Computed values

Y-Rh-Pd-In compound Y3Rh2PdIn3 [#189] by PET-OMAD-S (machine-learned potential) -> volume 21 Å³ per atom
double perovskite Ba2MgWO6 [Fm-3m] by HSE06 hybrid DFT -> computed band gap 4.3 eV
ZnSc2CSn [#123] by DFT (PBEsol) (remark: without LO-TO splitting) -> highest zone-center phonon frequency 648 cm⁻¹
icosahedral boron arsenide (B6As), +1.5% shear, axes [0001] and [11-20] by DFT-LDA -> mean electron effective mass 0.34 electron masses